DFT results

Ta(N(CH3)2)(NH)* dissociation to Ta(NH)* + N(CH3)2* on ε-TaN(10-11) (N-terminated) / rev-vdW-DF2 / Ta-N distance in the transition state (breaking bond) 3.08 Å / magnitude of the transition state's imaginary frequency (rigid slab) 113 cm-1 / net Bader charge on the adsorbate in the transition state -0.72 e / zero-point correction to the forward barrier -0.02 eV